Computed values

isolated neutral Se–Sn atom pair, lowest electronic state found, classical scattering by the repulsive part of the potential, Se striking Sn at rest, by laboratory energy / scalar-relativistic r2SCAN (remark: not checked against measurements) / nuclear stopping cross section per target atom at a projectile energy of 167 eV: 381 eV Å² / nuclear stopping cross section per target atom at a projectile energy of 500 eV: 730 eV Å² / nuclear stopping cross section per target atom at a projectile energy of 1665 eV: 1370 eV Å² / nuclear stopping cross section per target atom at a projectile energy of 4996 eV: 2140 eV Å²
gaseous tris(dimethylamino)(methyl)silane (SiMe(NMe2)3), Si atom (bonded to 3 N and C), isolated molecule / PBEsol ΔSCF on r2SCAN+rVV10 geometries / Si 2p3/2 XPS binding energy on the vacuum scale with single-line experimental calibration: 105.98 eV / shift in Si 2p3/2 core ionisation energy relative to silicon attached to 4 H in SiH₄ gas: -1.12 eV
gas-phase ion-pair formation e⁻ + (SiMeCl2)2 → SiMeCl2⁺ + SiMeCl2⁻ + e⁻, parent molecule: 1,1,2,2-tetrachloro-1,2-dimethyldisilane / r2SCAN-D4//ωB97X-D3(BJ) (remark: not checked against measurements) / minimum energy thermochemically required for the reaction at 0 K: 8.48 eV
CH₃CH* → CH₂CH* + H* on the Si-terminated tetragonal WSi₂(112) surface / harmonic transition-state theory on optB88-vdW//rev-vdW-DF2 (remark: the same calculation in rev-vdW-DF2 missed its lab check on barriers; the surface itself rearranges) / log₁₀ of the forward rate constant kf (s⁻¹) at 200 °C: 2.2 / log₁₀ of the forward rate constant kf (s⁻¹) at 300 °C: 4.1 / log₁₀ of the forward rate constant kf (s⁻¹) at 400 °C: 5.4